* amorphous SiO2 with 4.1 OH per nm², reaction [C2F3O2]* + Mo(CO)6 → [C2F3O2]Mo(CO)5* + CO at a full inhibitor layer of CF3COOH (bound by CF3COOH + OH* → C2O2F3* + H2O; 3.4 per nm²), less one molecule per cell,, 1.45 nm² cell, gas at 10 Pa: transition-state theory on rev-vdW-DF2//r2SCAN+rVV10 (remark: not checked against measurements; an unconfirmed saddle; one patch of a glass that a learned potential made; the separated products may be too high; the slab has a lower form; with estimated vibrations) log10 of the net rate per site in s⁻¹, ignoring competing reactions (150 °C) -11.8, log10 of the net rate per site in s⁻¹, ignoring competing reactions (250 °C) -9.5, log10 of the net rate per site in s⁻¹, ignoring competing reactions (350 °C) -7.9
* amorphous Ta₂O₅ with 4.7 OH per 100 Å² of surface, reaction O-H* + Ru(acac)3 → O-Ru(acac)2* + Hacac (Ru(acac)3 = tris(acetylacetonato)ruthenium), 1.27 nm² supercell, gas pressure 10 Pa: transition-state theory on optB88-vdW//r2SCAN+rVV10 (remark: r2SCAN+rVV10 missed its lab check on sticking probabilities; crowded by its periodic images; one patch of a glass that a learned potential made; the slab has a lower form) log10 of the net rate per site in s⁻¹, ignoring competing reactions (150 °C) -6.6, log10 of the net rate per site in s⁻¹, ignoring competing reactions (250 °C) -2.8, log10 of the net rate per site in s⁻¹, ignoring competing reactions (350 °C) -1.4, log10 of the net rate per site in s⁻¹, ignoring competing reactions (450 °C) -1.7
* W (110), bare, reaction Mo(CO)6 → Mo(CO)5* + CO* at a full inhibitor layer of trimethoxy(propyl)silane (bound by Si(nPr)(OMe)3 → SiC5H13O2* + CH2O* + ½ H2; 2.0 per nm²), less one molecule per cell,, 1.48 nm² supercell, gas pressure 10 Pa: transition-state theory on optB88-vdW//r2SCAN+rVV10 (remark: not checked against measurements; from a constrained structure, not a true saddle; the reference layer relaxed to a lower form; with estimated vibrations) log10 of the net rate per site in s⁻¹, ignoring competing reactions (150 °C) 4.2, log10 of the net rate per site in s⁻¹, ignoring competing reactions (250 °C) 4.2, log10 of the net rate per site in s⁻¹, ignoring competing reactions (350 °C) 4.1
* Mo(CO)₅* on a-TiO₂ (4.1 OH/nm², formed via Mo(CO)₆ → Mo(CO)₅* + CO), reaction Mo(CO)5* + H2 → Mo(CO)5(H2) (which leaves the surface), 1.46 nm² supercell, gas pressure 10 Pa: transition-state theory on HSE06-D3(BJ)//r2SCAN+rVV10 (remark: not checked against measurements; one patch of a glass that a learned potential made) log10 of the net rate per site in s⁻¹, ignoring competing reactions (150 °C) -4.4, log10 of the net rate per site in s⁻¹, ignoring competing reactions (250 °C) -2.8, log10 of the net rate per site in s⁻¹, ignoring competing reactions (350 °C) -1.7, log10 of the net rate per site in s⁻¹, ignoring competing reactions (450 °C) -0.9
* m-ZrO₂(1̄11) hydroxylated with 4.5 bridging OH nm⁻², reaction [C6H6N]* + Ru(EtCp)2 → EtCp* + [C6H6N]Ru(EtCp)* (Ru(EtCp)2 = bis(ethylcyclopentadienyl)ruthenium) at a full inhibitor layer of aniline (bound by aniline + OH* → C6H6N* + H2O; 2.3 per nm²), 1.33 nm² supercell, gas pressure 10 Pa: transition-state theory on rev-vdW-DF2//r2SCAN+rVV10 (remark: not checked against measurements; from a constrained structure, not a true saddle; the product can fall back, so it assumes a further step that takes 1 s; with estimated vibrations) log10 of the net rate per site in s⁻¹, ignoring competing reactions (150 °C) -27.6, log10 of the net rate per site in s⁻¹, ignoring competing reactions (250 °C) -25.2, log10 of the net rate per site in s⁻¹, ignoring competing reactions (350 °C) -23.5
* amorphous HfO₂ with 6.7 OH per 100 Å² of surface, reaction O-H* + Hf(MeCp)2Me2 → O-Hf(MeCp)Me2* + MeCpH (Hf(MeCp)2Me2 = dimethylbis(methylcyclopentadienyl)hafnium) at a full inhibitor layer of (dimethylamino)trimethylsilane (bound by SiMe3(NMe2) + H* → SiC3H9* + C2H7N; 2.5 per nm²), 1.19 nm² supercell, gas pressure 10 Pa: transition-state theory on ωB97M-V//r2SCAN+rVV10 (remark: not checked against measurements; from a constrained structure, not a true saddle; one patch of a glass that a learned potential made; the final products' energy is unknown; with estimated vibrations) log10 of the net rate per site in s⁻¹, ignoring competing reactions (150 °C) -39.4, log10 of the net rate per site in s⁻¹, ignoring competing reactions (250 °C) -32.4, log10 of the net rate per site in s⁻¹, ignoring competing reactions (350 °C) -27.6
* bare Ru(0001), reaction [C4H10O3P]H* + HfCp(NMe2)3 → [C4H10O3P]Hf(C5H5)(NMe2)2* + HNMe2 (HfCp(NMe2)3 = (cyclopentadienyl)tris(dimethylamido)hafnium) at a full inhibitor layer of butylphosphonic acid (bound by BuPO3H2 → PC4H10O3* + ½ H2; 5.7 per nm²), 1.57 nm² cell, gas at 10 Pa: transition-state theory on optB88-vdW//r2SCAN+rVV10 (remark: not checked against measurements; from a constrained structure, not a true saddle; its electronic state is in doubt; the final products' energy is unknown; the reference layer relaxed to a lower form; with estimated vibrations) log10 of the net rate per site in s⁻¹, ignoring competing reactions (150 °C) -69.2, log10 of the net rate per site in s⁻¹, ignoring competing reactions (250 °C) -57.3, log10 of the net rate per site in s⁻¹, ignoring competing reactions (350 °C) -49.2
* wurtzite-structure (B4) CoO(0001) with 5.7 bridging OH per nm², standing in for the native oxide of cobalt, reaction Ru(EtCp)2 → C14H17Ru* + H* (by C-H scission; Ru(EtCp)2 = bis(ethylcyclopentadienyl)ruthenium) at a full inhibitor layer of butanethiol (bound by BuSH + OH* → C4H9S* + H2O; 5.7 per nm²), 1.40 nm² supercell, gas pressure 10 Pa: transition-state theory on r2SCAN+rVV10 (remark: not checked against measurements; from a constrained structure, not a true saddle; the final products' energy is unknown; with estimated vibrations) log10 of the net rate per site in s⁻¹, ignoring competing reactions (150 °C) -71.9, log10 of the net rate per site in s⁻¹, ignoring competing reactions (250 °C) -58.4, log10 of the net rate per site in s⁻¹, ignoring competing reactions (350 °C) -49.2
* Cu (111), bare, reaction HfCp(NMe2)3 → Hf(C5H5)(NMe2)2* + NMe2* (HfCp(NMe2)3 = (cyclopentadienyl)tris(dimethylamido)hafnium) at a full inhibitor layer of 1-hexyne (bound by BuCCH → C6H9* + ½ H2; 6.1 per nm²), 1.48 nm² supercell, gas pressure 10 Pa: transition-state theory on r2SCAN+rVV10 (remark: not checked against measurements; a surface atom is drawn up, over an unknown barrier; from a constrained structure, not a true saddle; its electronic state is in doubt; the final products' energy is unknown; with estimated vibrations) log10 of the net rate per site in s⁻¹, ignoring competing reactions (150 °C) -54.0, log10 of the net rate per site in s⁻¹, ignoring competing reactions (250 °C) -44.8, log10 of the net rate per site in s⁻¹, ignoring competing reactions (350 °C) -38.5
* bare (100) face of TiN, reaction [C2H3O2]* + Mo(C6H6)2 → [C2H3O2]Mo(C6H6)* + C6H6 at a full inhibitor layer of acetic acid (bound by AcOH → C2H3O2* + ½ H2; 5.6 per nm²), less one molecule per cell,, 1.78 nm² supercell, gas pressure 10 Pa: transition-state theory on optB88-vdW//r2SCAN+rVV10 (remark: not checked against measurements; a structure isn't fully relaxed; from a constrained structure, not a true saddle; its electronic state is in doubt; with estimated vibrations) log10 of the net rate per site in s⁻¹, ignoring competing reactions (150 °C) -28.1, log10 of the net rate per site in s⁻¹, ignoring competing reactions (250 °C) -22.0, log10 of the net rate per site in s⁻¹, ignoring competing reactions (350 °C) -18.4
* Si(100)-(2×1):H with one H per dimer atom, reaction Si-H* + BuSH → Si-SBu* + H2 (BuSH = butanethiol), 1.18 nm² supercell, gas pressure 10 Pa: transition-state theory on rev-vdW-DF2//r2SCAN+rVV10 (remark: this method missed its lab check on sticking probabilities; with estimated vibrations) log10 of the net rate per site in s⁻¹, ignoring competing reactions (150 °C) -14.5, log10 of the net rate per site in s⁻¹, ignoring competing reactions (250 °C) -11.8, log10 of the net rate per site in s⁻¹, ignoring competing reactions (350 °C) -10.0, log10 of the net rate per site in s⁻¹, ignoring competing reactions (450 °C) -8.6
* Mo (110), bare, reaction MoO2(acac)2 → MoO(acac)2* + O* (MoO2(acac)2 = bis(acetylacetonato)dioxomolybdenum) at a full inhibitor layer of acetic acid (bound by AcOH → C2H3O* + O* + ½ H2; 3.9 per nm²), 1.54 nm² supercell, gas pressure 10 Pa: transition-state theory on rev-vdW-DF2//r2SCAN+rVV10 (remark: not checked against measurements; other bonds change too; the product can fall back, so it assumes a further step that takes 1 s; with estimated vibrations) log10 of the net rate per site in s⁻¹, ignoring competing reactions (150 °C) 3.3, log10 of the net rate per site in s⁻¹, ignoring competing reactions (250 °C) 2.7, log10 of the net rate per site in s⁻¹, ignoring competing reactions (350 °C) 2.2